compound  space group  system  method  work function [eV]
Ga₂Mn₂Sn  -  film with its surfaces parallel to the (0001) planes, around 15 Å in thickness, indices relative to the ordered structure's axes, outermost Ga exchanged for Al  vdW-DF2  4.60
Cu₃Pd  P6₃/mmc  (101̄0) face, 9.0 Å thick  GGA-PBEsol  5.01